Q: What does LDA give for AlGaN2 (I-42d)?
A: The formation energy is -1.19 eV per atom.

Q: What does LAK give for Sr4S3O (Pm-3m) (remark: doubtful: it includes the strain energy of another functional's geometry)?
A: The formation energy is -2.45 eV per atom.

Task: estimate the PET-MAD-S 1.6 (machine-learned potential) result for Be2HgP2 (P-3m1, no. 164).
Answer: formation energy -0.01 eV per atom

As measured, CuAl (C2/m) has a formation enthalpy of -9.8 kcal/mol (298 K).
Task: estimate the LDA result for CuAl (Pmma, no. 51).
Answer: formation energy -0.20 eV per atom

Q: What does SevenNet-0 (machine-learned potential) give for MoZr3N4 (P-6m2, no. 187)?
A: The formation energy is -1.27 eV per atom.

Task: estimate the PET-MAD-S 1.6 (machine-learned potential) result for InBN2 (P-4m2, no. 115).
Answer: formation energy -0.09 eV per atom

Experimentally, TaN (phase not stated) has a formation enthalpy of -58.2 kcal/mol (298 K).
Q: What does MACE-MPA-0 (machine-learned potential) give for TaN (P63mc, no. 186) (remark: doubtful: it relaxed to a cell whose proportions differ from the given one's by over 8%)?
A: The formation energy is -0.83 eV per atom.

Task: estimate the PBEsol+D3(BJ) result for ZnSiN2 (R3m) (remark: doubtful: it includes the strain energy of another functional's geometry).
Answer: formation energy -0.64 eV per atom

Experimentally, Cu5La (P6/mmm) has a formation enthalpy of -75.7 kJ/mol, or -0.131 eV/atom (298 K).
Task: estimate the GGA-PBE result for CaCu5-type Cu5La.
Answer: formation energy -0.14 eV per atom

Task: estimate the SevenNet-0 (machine-learned potential) result for AlCuRh (F-43m, no. 216).
Answer: formation energy -0.15 eV per atom

Q: What does PET-OMAD-S (machine-learned potential) give for TiY3N4 (Pm-3m, no. 221)?
A: The formation energy is -1.73 eV per atom.

Q: What does GGA-PBEsol give for TiTa3Al2C2 (P3m1)?
A: The formation energy is -0.65 eV per atom.

Measurements on LaSe (Fm-3m) find a formation enthalpy of -398.5 kJ/mol, or -2.0651 eV/atom (298 K).
Task: estimate the r²SCAN result for rock-salt LaSe (Fm-3m).
Answer: formation energy -2.26 eV per atom

Task: estimate the r²SCAN result for HfWNb2N4 (P-6m2).
Answer: formation energy -1.09 eV per atom

Q: What does PET-OMAD-S (machine-learned potential) give for TiHf2C2N (P-3m1, no. 164)?
A: The formation energy is -1.34 eV per atom.

Task: estimate the SCAN result for ordered Ge0.25Si0.75 (R3m, no. 160).
Answer: formation energy 0.02 eV per atom